Calculated properties

DFT-r2SCAN gives orthorhombic AlOsO4 [No. 65] a ρ of 7.88 g cm⁻³, an energy relative to competing phases of 30 meV atom⁻¹, a cohesive energy (E_coh) of 5.83 eV per atom and a density of states at the Fermi level of 0.08 per eV per atom.
DFT-r2SCAN predicts that Ge2ON2 [C2/c] has a ρ of 4.28 g cm⁻³, an energy relative to competing phases of 104 meV atom⁻¹ and a cohesive energy (E_coh) of 4.59 eV per atom.
DFT-r2SCAN gives rhombohedral bismuth ferrite [No. 161] a ρ of 8.34 g cm⁻³, an energy relative to competing phases of 8 meV atom⁻¹ and a cohesive energy (E_coh) of 4.57 eV per atom. Experiment gives it a density of 8.4 g/cm³.
DFT-r2SCAN predicts that monoclinic CuGaAs2Se2 [No. 8] has a ρ of 5.13 g cm⁻³, an energy relative to competing phases of 128 meV atom⁻¹ and a cohesive energy (E_coh) of 3.18 eV per atom.
DFT-r2SCAN predicts that monoclinic Li6O2(O2) [No. 5] has a ρ of 2.11 g cm⁻³, an energy relative to competing phases of 23 meV atom⁻¹ and a cohesive energy (E_coh) of 3.86 eV per atom.
DFT-r2SCAN gives rhombohedral MgZn2GaN3 [No. 160] a ρ of 5.41 g cm⁻³, an energy relative to competing phases of 30 meV atom⁻¹ and a cohesive energy (E_coh) of 3.53 eV per atom.
DFT-r2SCAN gives tetragonal Mn4Rh2PdPt [No. 139] a ρ of 10.59 g cm⁻³, a cohesive energy (E_coh) of 4.73 eV per atom and a density of states at the Fermi level of 0.777 per eV per atom.
r2SCAN+rVV10 gives rhombohedral Cd17Br32 [No. 166] a ρ of 5.26 g cm⁻³, an energy relative to competing phases of 34 meV atom⁻¹ and a cohesive energy (E_coh) of 2.42 eV per atom.
DFT-r2SCAN predicts that orthorhombic TiGe [No. 62] has a ρ of 6.28 g cm⁻³, a cohesive energy (E_coh) of 4.91 eV per atom and a density of states at the Fermi level of 0.218 per eV per atom. Experiment gives TiGe (orthorhombic, Pmm2) a density of 5.86 g/cm³.
DFT-r2SCAN predicts that trigonal La3Hf4N3 [No. 147] has a ρ of 9.50 g cm⁻³, an energy relative to competing phases of 91 meV atom⁻¹, a cohesive energy (E_coh) of 6.26 eV per atom and a density of states at the Fermi level of 0.52 per eV per atom.
DFT-r2SCAN gives tetragonal Nd5Co7BH9 [No. 129] a ρ of 6.73 g cm⁻³, an energy relative to competing phases of 36 meV atom⁻¹ and a density of states at the Fermi level of 0.47 per eV per atom.
DFT-r2SCAN predicts that In3SnGeBiAs2 [R3m] has a ρ of 6.00 g cm⁻³, an energy relative to competing phases of 57 meV atom⁻¹, a cohesive energy (E_coh) of 2.95 eV per atom and a density of states at the Fermi level of 0.08 per eV per atom.